DFT results

Crystal & Symmetry & Functional & Result \\
\hline
RbYCl4 & P2/c & r2SCAN0 & net spin moment 0.00 μB/atom \\
K$_{2}$PdBr$_{2}$F$_{2}$ & Pmm2, #25 & r2SCAN meta-GGA & ε$_{∞}$ (r2SCAN) 2.92 \\